Simulation summary

| Compound | Space group | System | Method | Result |
|---|---|---|---|---|
| In2Au4BiSb | Amm2 | +1.6% uniaxial strain along [010] | vdW-DF | N(E) within ~0.4 eV of E_F 0.388 states/eV per atom |
| WNb3S7Te | #6 | - | LDA | N(E) within ~0.4 eV of E_F 0.611 states/eV per atom |
| NbSe2 | P63/mmc | - | GFN1-xTB (tight binding) | N(E) within ~0.4 eV of E_F 0.998 states/eV per atom |
| Y3Co3Sn | #63 | - | r2SCAN | N(E) within ~0.4 eV of E_F 0.855 states/eV per atom; spin polarization around the Fermi energy -33.37 %; maximum local spin moment 1.417 Bohr magnetons |